Calculated properties

Task: estimate the LAK on r2SCAN geometries result for selenium-doped GaAlAs2 (P-4m2) with [Se_As] = 1.4×10²¹ cm⁻³ (6.25% of that sublattice) (ordered alloy, neutral dopants in a periodic supercell, undoped r2SCAN lattice parameters, without SOC) (remark: the same calculation in HSE06 missed its lab check).
Answer: optical effective mass along c (undoped host with as many electrons in rigid bands) 0.424 m_e and optical effective mass perpendicular to c (undoped host with as many electrons in rigid bands) 0.369 m_e

Task: estimate the HSE06 result for Se at the O position in baddeleyite-type hafnium oxide (charge -1, spin 1/2, on the O site with 3 Hf at a mean 2.08 Å, about C1 symmetry, nucleus: Hf with 7 O at 2.05 to 2.27 Å, 5.53 Å from the atom with the most spin) (remark: hardly checked against measurements for such a metal; the orbital term is left out, and may be large; the isotropic part lacks core polarization).
Answer: principal ¹⁷⁷Hf hyperfine value (smallest in size) 10.2 MHz, principal ¹⁷⁷Hf hyperfine value (middle in size) 10.9 MHz and principal ¹⁷⁷Hf hyperfine value (largest in size) 11.2 MHz

Task: estimate the PW6B95-D3(BJ)//ωB97X-D3(BJ) result for the gas-phase formation of MoH3(O)Cl and BH2Cl from MoH2(O)Cl2 and BH3 via ligand exchange (remark: not checked against measurements).
Answer: reaction enthalpy at 298 K -10.3 kJ/mol

Task: estimate the rev-vdW-DF2 result for CC(O)O_ads on rhodium (100).
Answer: net Bader charge on the adsorbate -0.87 e, work function change on adsorption (one adsorbate per 1.16 nm²) 0.84 eV and highest harmonic wavenumber of the adsorbate 1687 cm-1

Task: estimate the HSE06 result for La on Hf's site next to a vacancy of O in HfZrO4 [Pc] (polar orthorhombic phase, Hf and Zr in alternate (001) planes, charge 0, spin 1/2, on the O site with 2 Hf and 1 Zr at a mean 2.11 Å, about C1 symmetry).
Answer: net spin on all the Hf atoms 0.15 electrons, net spin on all the La atoms 0.19 electrons, net spin on all the O atoms 0.32 electrons and net spin on all the Zr atoms 0.34 electrons

Q: What does r2SCAN give for a complex of Na at the Zn position and N at the O position in B4 zinc oxide (charge-state-specific ground-state geometry) (remark: not checked against measurements)?
A: The relaxation volume (charge +2, Fermi level at the valence band top) is 25.2 Å³, the relaxation volume (charge +2, Fermi level at the conduction band bottom) is 28.5 Å³, the slope of the formation energy with tensile biaxial strain in the (001) plane (charge +2, Fermi level at the valence band top) is -272 meV/%, the slope of the formation energy with tensile strain under uniaxial stress along [100] (charge +2, Fermi level at the valence band top, minimum over orientations) is -100 meV/% and the slope of the formation energy with tensile strain under uniaxial stress along [100] (charge +2, Fermi level at the valence band top, maximum over orientations) is -51 meV/%.

Q: What does PBEsol on r2SCAN geometries give for Zn diffusing by the vacancy mechanism in zirconium [P6_3/mmc, hexagonal] (substitutional on the Zr site, paired with V_Zr) (remark: not checked against measurements)?
A: The migration barrier (within the (001) plane) is 0.88 eV, the upper bound on the migration barrier (in all three dimensions) is 0.95 eV, the top of the highest hop in which the guest moves (above the lowest guest-vacancy pair) is 0.88 eV and the solute-vacancy binding energy (positive if they attract) is 0.03 eV.

Task: estimate the r2SCAN result for the 17 non-hydroxyl O atoms (those within 4 Å of the defect) at two interstitial H from a split H2 (charge 0; as one H on metal and a hydroxyl; the metals nearest to either H are In at 1.9 Å, In at 2.0 Å, In at 2.5 Å, In at 2.6 Å and In at 2.7 Å) in amorphous indium gallium zinc oxide with an atomic ratio of In:Ga:Zn = 10:1:1 (remark: not checked against measurements; a learned potential made the glass).
Answer: mean initial-state O 1s binding-energy shift (relative to the same atoms without the defect) 0.06 eV